Calculated properties

Compound & Space group & Theory & Remark & Result \\
\hline
AlInCu$_2$S$_4$ & I-4, tetragonal & DFT (r2SCAN) & signs depend on the cell's orientation & r51 (electronic contribution) 1.29 pm/V; r13 (electronic contribution) 1.28 pm/V; r41 (electronic contribution) -0.19 pm/V; r63 (electronic contribution) -0.18 pm/V \\
Cu$_3$TaTe$_4$ (copper tantalum telluride) & P-43m, cubic & r²SCAN and r²SCAN+rVV10 & signs depend on the cell's orientation & r41 (electronic contribution) 1.39 pm/V \\
ZnCaSrAs$_2$ & Cmc2$_1$, orthorhombic & r²SCAN and r²SCAN+rVV10 & signs depend on the cell's orientation & r23 (electronic contribution) -0.31 pm/V; r13 (electronic contribution) 0.00 pm/V; r33 (electronic contribution) -0.74 pm/V; r42 (electronic contribution) -0.30 pm/V; r51 (electronic contribution) 0.00 pm/V \\
BaP2O6 & P212121 & DFT (r2SCAN) & signs depend on the cell's orientation & r63 (electronic contribution) -0.04 pm/V; r52 (electronic contribution) -0.04 pm/V; r41 (electronic contribution) -0.04 pm/V \\